Simulation summary

indium monoantimonide [No. 216], Y substituting for In at an intrinsic stacking fault (ISF) on (111), net charge 0 e; HSE06 on r²SCAN geometries (VASP) (remark: not checked against measurements); segregation energy (on the site nearest the fault plane, negative if bound): -0.099 eV
Ru [Fm-3m], Hf on Ru's site at the intrinsic stacking fault on (111); RPBE on rescaled r²SCAN geometries (VASP) (remark: not checked against measurements); segregation energy (on the site nearest the fault plane, negative if bound): 0.448 eV; segregation energy (on the lowest site near the fault, negative if bound): -0.081 eV
platinum [No. 225], interstitial boron at a coherent (111) twin boundary; r2SCAN (remark: not checked against measurements); segregation energy (on the lowest site in the fault, negative if bound): -0.137 eV
germanium [No. 227], P substituting for Ge at an intrinsic stacking fault (ISF) on (111), defect charge 0, associated charge carrier included, high-doping limit; HSE06 on r²SCAN geometries (VASP) (remark: not checked against measurements; the cell has little or no gap); segregation energy (on the site nearest the fault plane, negative if bound): -0.043 eV
P filling a single Rh vacancy 0.5 Å beneath the MnP-type RhSi(011) surface with Si termination, cell edges b₀ < a₀ < c₀, P sits off the site in the optimized structure; BEEF-vdW on rescaled rev-vdW-DF2 geometries (remark: the same calculation in rev-vdW-DF2 missed its lab check on pure metals; reference state: a whole plane shifted sideways, so it may depend on the slab's size); segregation energy (from the like site 3.3 Å deep, negative if this site is favored): -1.29 eV
indium monoarsenide [No. 216], Se substituting for As at the (110) antiphase boundary, translated along the interface relative to the ideal geometry, total charge +1; r2SCAN (remark: not checked against measurements); segregation energy (on the site nearest the fault plane, negative if bound): 0.456 eV; segregation energy (on the lowest site near the fault, negative if bound): -0.044 eV
ruthenium monoaluminide [No. 221], substitutional Ga on the Ru site at the [001](110) unstable stacking fault; r2SCAN (remark: not checked against measurements; this method probably overstates the magnetism; the straight path's top, though a path that relaxes sideways is lower); segregation energy (on the site nearest the fault plane, negative if bound): 0.361 eV; segregation energy (on the lowest site near the fault, negative if bound): -0.008 eV
titanium(III) nitride [No. 225], tantalum on the titanium sublattice at the γ_us configuration for (110) slip by 1/2[11̄0]; PBEsol on r²SCAN geometries (remark: not checked against measurements); segregation energy (on the site nearest the fault plane, negative if bound): -0.133 eV
aluminium nitride [No. 186], sulfur replacing nitrogen at the prismatic stacking fault on the (112̄0) plane, R = 1/2[11̄01], q = +1; HSE06 on r²SCAN geometries (remark: not checked against measurements); segregation energy (on the site nearest the fault plane, negative if bound): -0.409 eV
iridium [No. 225], substitutional In solute on the Ir site at a coherent (111) twin boundary; r2SCAN (remark: not checked against measurements); segregation energy (on the site nearest the fault plane, negative if bound): -0.136 eV
carborundum [No. 216], B_Si at the (111) extrinsic stacking fault, net charge -1 e; r2SCAN (remark: not checked against measurements); segregation energy (on the site nearest the fault plane, negative if bound, from the side of the polar fault on which the guest's energy is lower): 0.116 eV; segregation energy (on the lowest site near the fault, negative if bound, from the side of the polar fault on which the guest's energy is lower): 0.018 eV
nickel monoaluminide [No. 221], Hf substituting for Al at the (112) antiphase boundary, R = 1/2[111̄]; r2SCAN (remark: not checked against measurements); segregation energy (on the site nearest the fault plane, negative if bound): -0.327 eV; segregation energy (on the lowest site near the fault, negative if bound): -0.339 eV
boron nitride [No. 216], substitutional Mn solute on the B site at a coherent (111) twin boundary, rotation twin, q = -1; HSE06 on r²SCAN geometries (remark: not checked against measurements); segregation energy (on the site nearest the fault plane, negative if bound, from the side of the polar fault on which the guest's energy is lower): -0.123 eV; segregation energy (on the lowest site near the fault, negative if bound, from the side of the polar fault on which the guest's energy is lower): -0.195 eV
InP [F-43m], Sn on P's site at the antiphase boundary on (110), after sliding sideways from the ideal structure, charge -1; PBEsol on r²SCAN geometries (remark: not checked against measurements; the reference site may not be converged); segregation energy (on the site nearest the fault plane, negative if bound): -0.509 eV
scandium trialuminide [No. 221], Mg substituting for Al at the (111) superlattice intrinsic stacking fault (SISF), R = 1/3[1̄1̄2]; RPBE on r²SCAN geometries (remark: not checked against measurements); segregation energy (on the site nearest the fault plane, negative if bound): 0.003 eV; segregation energy (on the lowest site near the fault, negative if bound): -0.009 eV
aluminium [No. 225], iron on the aluminum sublattice at the γ_us configuration for (111) slip by 1/6[112̄]; r2SCAN (remark: not checked against measurements; the reference site may not be converged); segregation energy (on the site nearest the fault plane, negative if bound): 0.050 eV; segregation energy (on the lowest site near the fault, negative if bound): -0.026 eV; change in the fault energy per 1% of sites (estimated for a dilute random solution): 3.2 mJ/m²
substitutional Cl at the Ti site 2.8 Å below the Si/Ti-terminated C54-TiSi₂(131) surface, off-site relaxation of Cl, indices for a cell with a < b < c; RPBE on rescaled rev-vdW-DF2 geometries (remark: the same calculation in rev-vdW-DF2 missed its lab check on pure metals; metastable, as a structure with a displaced host atom lies over 1 eV lower; reference state: a host atom moved far off its site; reference state: metastable, as a structure with a displaced host atom lies lower); segregation energy (from the like site 4.6 Å deep, negative if this site is favored): -0.18 eV
copper [No. 225], Ta substituting for Cu at an intrinsic stacking fault (ISF) on (111); r2SCAN (remark: not checked against measurements); segregation energy (on the site nearest the fault plane, negative if bound): 0.019 eV; segregation energy (on the lowest site near the fault, negative if bound): -0.026 eV
GaSb [F-43m], Tl on Ga's site at the antiphase boundary on (110), charge 0; PBEsol on rescaled r²SCAN geometries (VASP) (remark: not checked against measurements); segregation energy (on the site nearest the fault plane, negative if bound): -0.065 eV
aluminium arsenide [No. 216], Bi substituting for As at the (110) antiphase boundary, translated along the interface relative to the ideal geometry, total charge 0; PBEsol on r²SCAN geometries (remark: not checked against measurements; the reference site may not be converged); segregation energy (on the site nearest the fault plane, negative if bound): -0.403 eV
gallium mononitride [No. 186], Be_Ga at the (0001) extrinsic stacking fault, net charge -1 e; r2SCAN (remark: not checked against measurements); segregation energy (on the site nearest the fault plane, negative if bound, from the side of the polar fault on which the guest's energy is lower): 0.185 eV; segregation energy (on the lowest site near the fault, negative if bound, from the side of the polar fault on which the guest's energy is lower): 0.012 eV
gallium monophosphide [No. 216], vacant P site at the coherent twin boundary lying on the (111) plane, rotation twin, q = +1; PBEsol on rescaled r²SCAN geometries (VASP) (remark: not checked against measurements; uncertain by about 0.005 eV from the potential step across the fault); segregation energy (on the site nearest the fault plane, negative if bound, from the side of the polar fault on which the guest's energy is lower): -0.018 eV; segregation energy (on the lowest site near the fault, negative if bound, from the side of the polar fault on which the guest's energy is lower): -0.047 eV
Ni incorporated at one Si lattice site in the surface plane of CoSi(100) with mixed Co–Si termination; BEEF-vdW on rescaled rev-vdW-DF2 geometries (remark: the same calculation in rev-vdW-DF2 missed its lab check on pure metals; magnetic, but relaxed without spin); segregation energy (from the like site 4.4 Å deep, negative if this site is favored): 0.01 eV
metallic silver [No. 225], beryllium on the silver sublattice at the γ_us configuration for (111) slip by 1/6[112̄]; RPBE on r²SCAN geometries (remark: not checked against measurements); segregation energy (on the site nearest the fault plane, negative if bound): -0.032 eV
moly disilicide [No. 139], palladium on the molybdenum sublattice at the (110) stacking fault, R = 1/4[11̄1]; PBEsol on r²SCAN geometries (remark: not checked against measurements); segregation energy (on the site nearest the fault plane, negative if bound): 0.549 eV; segregation energy (on the lowest site near the fault, negative if bound): -0.049 eV
wolfram [No. 229], arsenic on the tungsten sublattice at the γ_us configuration for (110) slip by 1/2[11̄1]; RPBE on r²SCAN geometries (remark: not checked against measurements); segregation energy (on the site nearest the fault plane, negative if bound): -1.119 eV
zinc monoselenide [No. 216], Cu substituting for Zn at an intrinsic stacking fault (ISF) on (111), net charge -1 e; PBEsol on r²SCAN geometries (remark: not checked against measurements); segregation energy (on the site nearest the fault plane, negative if bound, from the side of the polar fault on which the guest's energy is lower): 0.030 eV; segregation energy (on the lowest site near the fault, negative if bound, from the side of the polar fault on which the guest's energy is lower): 0.012 eV
carbon [No. 227], substitutional Bi solute on the C site at a coherent (111) twin boundary, defect charge 0, associated charge carrier included, high-doping limit; r2SCAN (remark: not checked against measurements); segregation energy (on the site nearest the fault plane, negative if bound): -0.525 eV; segregation energy (on the lowest site near the fault, negative if bound): -0.641 eV
Si [Fd-3m], Ge on Si's site at the extrinsic stacking fault on (111), charge 0; PBEsol on rescaled r²SCAN geometries (VASP) (remark: not checked against measurements); segregation energy (on the site nearest the fault plane, negative if bound): 0.008 eV; segregation energy (on the lowest site near the fault, negative if bound): -0.013 eV
Rh [Fm-3m], V on Rh's site at the intrinsic stacking fault on (111); r2SCAN (remark: not checked against measurements); segregation energy (on the site nearest the fault plane, negative if bound): -0.161 eV
zinc monoxide [No. 186], scandium replacing zinc at the prismatic stacking fault on the (112̄0) plane, R = 1/2[11̄01], q = +1; r2SCAN (remark: not checked against measurements); segregation energy (on the site nearest the fault plane, negative if bound): 0.007 eV; segregation energy (on the lowest site near the fault, negative if bound): -0.052 eV
columbium [No. 229], substitutional S solute on the Nb site at a coherent (112) twin boundary, after a lateral shift from the ideal structure; RPBE on r²SCAN geometries (remark: not checked against measurements; a lower structure may be missing); segregation energy (on the site nearest the fault plane, negative if bound): -0.210 eV; segregation energy (on the lowest site near the fault, negative if bound): -0.325 eV